Computed values

1. Se [R-3m]: r2SCAN+D3(BJ) density 5.094 g/cm³, mean distance to the nearest neighbour 2.158 Å, lattice constant a 3.419 Å, lattice constant c 15.26 Å, mean distance from the Se site to its first shell of neighbours 2.158 Å [measured: Se (P3121): density 4.82 g/cm³ (298 K)]
2. Pd9HfPb2 [P-3m1]: r²SCAN density 12.96 g/cm³, mean distance to the nearest neighbour 2.810 Å, lattice constant a 5.721 Å, lattice constant c 7.007 Å, mean distance from the Hf site to its 12 nearest neighbours 2.826 Å
3. WSi2 [Pnma]: r²SCAN density 9.403 g/cm³, mean distance to the nearest neighbour 2.495 Å, lattice constant a 6.072 Å, lattice constant b 3.342 Å, lattice constant c 8.355 Å, mean distance from the W site to its 9 nearest neighbours 2.592 Å [measured: WSi2 (MoSi2 type (C11b), I4/mmm): density 9.75 g/cm³ (X-ray density)]
4. ordered Ta1.5Nb0.5Si [Cmcm]: r²SCAN density 11.89 g/cm³, mean distance to the nearest neighbour 2.601 Å, lattice constant a 5.070 Å, lattice constant b 8.732 Å, lattice constant c 8.727 Å, mean distance from the Ta site to its 15 nearest neighbours 3.021 Å
5. Lu2S3 [Pnma]: r2SCAN+D3(BJ) density 7.386 g/cm³, mean distance to the nearest neighbour 2.704 Å, lattice constant a 10.37 Å, lattice constant b 3.756 Å, lattice constant c 10.30 Å, mean distance from the Lu site to its 7 nearest neighbours 2.737 Å [measured: Lu2S3 (rhombohedral, R-3c): density 6.26 g/cm³ (298 K)]
6. Ti4Mn2Ir4NiPtAl4 [I-42m]: r²SCAN density 10.90 g/cm³, mean distance to the nearest neighbour 2.576 Å, lattice constant a 5.966 Å, lattice constant c 12.25 Å, mean distance from the Ti site to its 14 nearest neighbours 2.780 Å
7. TiWSi4 [P4/nmm]: r²SCAN density 6.938 g/cm³, mean distance to the nearest neighbour 2.607 Å, lattice constant a 3.197 Å, lattice constant c 16.11 Å, mean distance from the Ti site to its 10 nearest neighbours 2.673 Å
8. HfS5 [Cmcm]: r2SCAN+D3(BJ) density 4.303 g/cm³, mean distance to the nearest neighbour 2.299 Å, lattice constant a 3.472 Å, lattice constant b 13.07 Å, lattice constant c 11.53 Å, mean distance from the Hf site to its 8 nearest neighbours 2.570 Å
9. NbVZr2Ti4As4 [Amm2]: r²SCAN density 6.689 g/cm³, mean distance to the nearest neighbour 2.685 Å, lattice constant a 5.323 Å, lattice constant b 5.310 Å, lattice constant c 14.36 Å, mean distance from the V site to its 5 nearest neighbours 2.728 Å
10. C18H12N2Te2 [C2]: r2SCAN+D3(BJ) density 2.220 g/cm³, mean distance to the nearest neighbour 1.205 Å, lattice constant a 18.36 Å, lattice constant b 5.806 Å, lattice constant c 7.933 Å, β of the conventional cell 115.2 °
11. Ge2TeSe6 [P-31m]: r2SCAN+D3(BJ) density 5.531 g/cm³, mean distance to the nearest neighbour 2.595 Å, lattice constant a 6.426 Å, lattice constant c 6.269 Å, mean distance from the Ge site to its 6 nearest neighbours 2.573 Å
12. La4Ni3PtO10 [P-1]: HSE density 7.634 g/cm³, mean distance to the nearest neighbour 2.040 Å, lattice constant a 5.587 Å, lattice constant b 5.614 Å, lattice constant c 7.591 Å, mean distance from the Pt site to its 4 nearest neighbours 2.010 Å
13. 9R-ZnS: HSE density 4.051 g/cm³, mean distance to the nearest neighbour 2.349 Å, lattice constant a 3.835 Å, lattice constant c 28.23 Å, mean distance from the S site to its 4 nearest neighbours 2.350 Å [measured: density 4.13 g/cm³ (matraite (3R), calculated from cell for pure ZnS, X-ray), a = 3.82, c = 28.08 Å (9R)]
14. SrIn2As2 [R-3m]: r²SCAN density 5.423 g/cm³, mean distance to the nearest neighbour 2.811 Å, lattice constant a 4.260 Å, lattice constant c 27.30 Å, mean distance from the In site to its 4 nearest neighbours 2.740 Å
15. ordered TiRhSb0.75As0.25 [P-43m]: HSE density 7.981 g/cm³, mean distance to the nearest neighbour 2.585 Å, lattice constant a 6.010 Å, mean distance from the Sb site to its 4 nearest neighbours 2.620 Å
16. Ag3Cd [Pm-3m]: GGA-PBEsol density 10.43 g/cm³, mean distance to the nearest neighbour 2.906 Å, lattice constant a 4.110 Å, mean distance from the Cd site to its 12 nearest neighbours 2.906 Å
17. CuZn [Pmmn]: GGA-PBEsol density 8.651 g/cm³, mean distance to the nearest neighbour 2.525 Å, lattice constant a 2.635 Å, lattice constant b 3.615 Å, lattice constant c 5.197 Å, mean distance from the Cu site to its 12 nearest neighbours 2.584 Å [measured: CuZn (zhanghengite, Pm-3m): density 8.32 g/cm³ (calculated from X-ray cell)]
18. TePCl [P3m1]: HSE06+D3 density 4.364 g/cm³, mean distance to the nearest neighbour 2.647 Å, lattice constant a 3.743 Å, lattice constant c 6.086 Å, mean distance from the P site to its 6 nearest neighbours 2.652 Å
19. TaS3 [P2_1/m]: r2SCAN+D3(BJ) density 6.412 g/cm³, mean distance to the nearest neighbour 2.461 Å, lattice constant a 4.926 Å, lattice constant b 3.337 Å, lattice constant c 8.814 Å, β of the conventional cell 97.86 ° [measured: TaS3 (phase not stated): density 5.959 g/cm³ (x-ray)]
20. WCo5 [Amm2]: r²SCAN density 11.47 g/cm³, mean distance to the nearest neighbour 2.445 Å, lattice constant a 4.108 Å, lattice constant b 2.571 Å, lattice constant c 13.12 Å, mean distance from the Co site to its 12 nearest neighbours 2.531 Å
21. Fe2Si [P4/mmm], AFM, alternating (110) planes: GGA-PBEsol density 7.478 g/cm³, mean distance to the nearest neighbour 2.354 Å [measured: Fe2Si (phase not stated): density 7 g/cm³]
22. rock-salt LaP [Fm-3m]: GGA-PBEsol density 5.281 g/cm³, mean distance to the nearest neighbour 2.989 Å, lattice constant a 5.978 Å, mean distance from the La site to its 6 nearest neighbours 2.989 Å [measured: density 5.18 g/cm³ (cubic), a = 6.01 Å (rock-salt)]
23. MoMnAs [P-43m], ε_[110] = +0.75%, uniaxial: r²SCAN density 8.131 g/cm³, mean distance to the nearest neighbour 2.434 Å, shortest distance from Mn to its first shell of neighbours 2.373 Å, longest distance from Mn to its first shell of neighbours 2.550 Å, mean transverse strain -0.245 %
24. Li3AgAl4O8 [R-3m]: HSE density 3.758 g/cm³, mean distance to the nearest neighbour 1.854 Å, lattice constant a 5.735 Å, lattice constant c 16.96 Å, mean distance from the Li site to its 2 nearest neighbours 1.823 Å
25. Ga4N2PAs [Pmm2]: r2SCAN+D3(BJ) density 4.263 g/cm³, mean distance to the nearest neighbour 1.955 Å, lattice constant a 3.503 Å, lattice constant c 6.278 Å, mean distance from the Ga site to its first shell of neighbours 1.898 Å
26. FeSnPb [Ima2], AFM, alternating (100) planes: r²SCAN density 9.858 g/cm³, mean distance to the nearest neighbour 2.817 Å
27. B5Al3PSb7 [Pmm2]: r²SCAN density 4.989 g/cm³, mean distance to the nearest neighbour 2.309 Å, lattice constant a 3.871 Å, lattice constant b 7.810 Å, lattice constant c 11.21 Å, mean distance from the B site to its 4 nearest neighbours 2.314 Å
28. CSi5 [P2/c]: r²SCAN density 2.583 g/cm³, mean distance to the nearest neighbour 2.022 Å, lattice constant a 5.095 Å, lattice constant b 5.090 Å, lattice constant c 7.971 Å, β of the conventional cell 108.5 °
29. MoNi5Si6 [P4mm]: GGA-PBEsol density 6.523 g/cm³, mean distance to the nearest neighbour 2.337 Å, lattice constant a 3.132 Å, lattice constant c 14.48 Å, mean distance from the Mo site to its 6 nearest neighbours 2.510 Å
30. Nb7C2N5 [Immm], Immm ordering, 29% unlike pairs: r²SCAN density 8.091 g/cm³, mean distance to the nearest neighbour 2.189 Å, lattice constant a 3.157 Å, lattice constant b 4.423 Å, lattice constant c 21.88 Å
31. NiV2O6 [Cmmm]: r²SCAN density 4.889 g/cm³, mean distance to the nearest neighbour 1.841 Å, lattice constant a 6.301 Å, lattice constant b 6.431 Å, lattice constant c 8.601 Å, mean distance from the V site to its 6 nearest neighbours 1.880 Å
32. Ta6Bi2P [P-62m]: r²SCAN density 15.07 g/cm³, mean distance to the nearest neighbour 2.659 Å, lattice constant a 7.543 Å, lattice constant c 3.431 Å, mean distance from the Ta site to its first shell of neighbours 2.848 Å